Formula & Space group & Functional & Remark & net spin moment [Bohr magnetons per atom] \\
\hline
Ba2ZnWO6 & Fm-3m, No. 225 & r2SCANh & - & 0.00 \\
ZnSn2Sb2 & P3m1, No. 156 & r2SCAN+rVV10 & - & 0.00 \\
CaPd5C3 & P1, No. 1 & r2SCAN meta-GGA & - & 0.00 \\
ZrNbWN5 & P-1 & r2SCAN meta-GGA & - & 0.00 \\
CuTiSbS4 & P21/m, No. 11 & r2SCAN+rVV10 & - & 0.00 \\
Ti5V2N8 & I4/mmm, No. 139 & r2SCAN meta-GGA & - & 0.00 \\
V2P3 & Cmcm, No. 63 & r2SCAN+rVV10 & - & 0.00 \\
Ba2Mn2Co4Ni4Be3Si3As4 & I4/mmm, No. 139 & r2SCAN meta-GGA & - & 0.00 \\
CaSn(CO3)2 & P-1, No. 2 & r2SCAN+rVV10 & - & 0.00 \\
MgSnSb2 & P-42c, No. 112 & r2SCAN+rVV10 & - & 0.00 \\
PdTi2S4 & C2/m, No. 12 & r2SCAN+rVV10 & - & 0.00 \\
ordered AuGa1.5Al0.5 & P4/mmm, No. 123 & r2SCAN meta-GGA & - & 0.00 \\
Cu22BeAl4 & F-43m & r2SCAN meta-GGA & - & 0.00 \\
HfVZn2 & Imm2, No. 44 & r2SCAN meta-GGA & - & 0.00 \\
Fe5Te2I8 & Cm, No. 8 & r2SCAN+U+rVV10 & - & 0.00 \\
SrZr2VN5 & P21/c, No. 14 & r2SCAN+rVV10 & - & 0.00 \\
CuInAlTe4 & P21/m, No. 11 & r2SCAN+rVV10 & - & 0.00 \\
GeSb2Se5 & C2/m & r2SCAN+rVV10 & - & 0.00 \\
MnCrO2 & I-42d, No. 122 & r2SCAN+U & - & 0.00 \\
TiRuO4 & P21/c, No. 14 & r2SCAN meta-GGA & - & 0.00 \\
WCu3As4 & Cmc21 & r2SCAN+rVV10 & - & 0.00 \\
ZnPtS2 & P42/mmc, No. 131 & r2SCAN+rVV10 & - & 0.00 \\
YInW2N6 & P21/m & r2SCAN+rVV10 & - & 0.00 \\
Nb3Rh2As2 & C2/m, No. 12 & r2SCAN+rVV10 & - & 0.00 \\
orthorhombic BaSi2 & - & r2SCAN meta-GGA & - & 0.00 \\
CoAu2Te5 & P2/m, No. 10 & r2SCAN+rVV10 & the magnetic order is undecided & 0.01 \\
CdBeSe2 & I-42d, No. 122 & r2SCAN+rVV10 & - & 0.00 \\
Ag2TeO3 & P21/c, No. 14 & HSE06 hybrid DFT & - & 0.00 \\
Ru2SiO6 & R-3, No. 148 & r2SCAN meta-GGA & - & 0.00 \\
V4N5 & I4/m, No. 87 & r2SCAN meta-GGA & - & 0.00 \\
HfNb2O5 & P21/c, No. 14 & r2SCAN meta-GGA & - & 0.00 \\
V2C & P-3m1, No. 164 & r2SCAN meta-GGA & - & 0.00 \\